First-principles data

Q: What does PBEsol on rescaled r2SCAN geometries give for Cl trapped at a vacancy in Pd (Fm-3m) (vacancies in equilibrium, under 1 bar each of HCl and H2, if no compound forms) (remark: not checked against measurements; run without spin, though r2SCAN would give the crystal moments)?
A: The log10 of the equilibrium concentration of dissolved Cl in atoms per host atom at 100 °C is -34.2, the log10 of the equilibrium concentration of dissolved Cl in atoms per host atom at 400 °C is -20.4 and the log10 of the equilibrium concentration of dissolved Cl in atoms per host atom at 800 °C is -13.9.

Task: estimate the PBEsol on rescaled r2SCAN geometries result for one chlorine atom captured by a single vacancy in Mo (Im-3m) (vacancies in equilibrium, under 1 bar of Cl2, if no compound forms) (remark: not checked against measurements).
Answer: log10 of the equilibrium concentration of dissolved Cl in atoms per host atom at 100 °C -39.5, log10 of the equilibrium concentration of dissolved Cl in atoms per host atom at 400 °C -23.4 and log10 of the equilibrium concentration of dissolved Cl in atoms per host atom at 800 °C -15.9

Task: estimate the RPBE on rescaled r2SCAN geometries result for the Cl interstitial (Cl_i) in Ir (Fm-3m) (under 1 bar each of HCl and H2, if no compound forms) (remark: not checked against measurements; the small cell strains the interstitial, raising its energy).
Answer: log10 of the equilibrium concentration of dissolved Cl in atoms per host atom at 100 °C -129.5, log10 of the equilibrium concentration of dissolved Cl in atoms per host atom at 400 °C -74.2 and log10 of the equilibrium concentration of dissolved Cl in atoms per host atom at 800 °C -48.6

Q: What does r²SCAN give for the Cl interstitial (Cl_i) in Al-Sc compound Al3Sc (Pm-3m) (under 1 bar of Cl2, if no compound forms) (remark: not checked against measurements)?
A: The log10 of the equilibrium concentration of dissolved Cl in atoms per host atom at 100 °C is -49.0, the log10 of the equilibrium concentration of dissolved Cl in atoms per host atom at 400 °C is -28.7 and the log10 of the equilibrium concentration of dissolved Cl in atoms per host atom at 800 °C is -19.2.